## Cu2HgSnSeS3 (Cm), (110) surface, ending in S over Cu and S
r²SCAN results
vacuum work function: 6.15 eV